First-principles data

| crystal | symmetry | case | theory | result | expt. |
|---|---|---|---|---|---|
| V3Al | P4/mmm | - | r²SCAN | lattice parameter a 3.066 Å; lattice parameter c 5.849 Å | - |
| GaSF | Pnnm | As_S, 1 of 8 replaced | HSE06+D3 | lattice parameter a 5.085 Å; lattice parameter b 11.56 Å; lattice parameter c 3.700 Å; average bond length at the dopant site (3 nearest neighbors) 2.400 Å; relative change in mean atomic volume 1.141 % | - |
| ScHf5N5 | P-1 | Se_N (site 1 of 3), 1 of 15 replaced | r²SCAN | lattice parameter a 4.584 Å; lattice parameter b 5.626 Å; lattice parameter c 6.428 Å; average bond length at the dopant site (6 nearest neighbors) 2.500 Å; relative change in mean atomic volume 4.071 % | - |
| VMoO5 | P4/n | - | GGA-PBEsol | lattice parameter a 6.573 Å; lattice parameter c 4.443 Å | a = 6.608, c = 4.265 Å |
| Co8Ga | I4/mmm | - | GGA-PBEsol | lattice parameter a 7.417 Å; lattice parameter c 3.487 Å | - |
| La2ScRh4P3 | P-4m2 | As_P (8-fold site), 1 of 12 replaced | r²SCAN | lattice parameter a 4.039 Å; lattice parameter c 10.90 Å; average bond length at the dopant site (8 nearest neighbors) 2.780 Å; relative change in mean atomic volume 0.556 % | - |
| Cd5S3Te2 | Cm | N_S (site 3 of 3), 1 of 9 replaced | r²SCAN | lattice parameter a 14.26 Å; lattice parameter b 4.239 Å; lattice parameter c 10.62 Å; average bond length at the dopant site (4 nearest neighbors) 2.168 Å; relative change in mean atomic volume -3.038 % | - |
| Sr2NiZn2P3 | P6_3/mmc | Au_Zn, 1 of 12 replaced | r²SCAN | lattice parameter a 4.015 Å; lattice parameter c 23.24 Å; average bond length at the dopant site (4 nearest neighbors) 2.563 Å; relative change in mean atomic volume 0.519 % | - |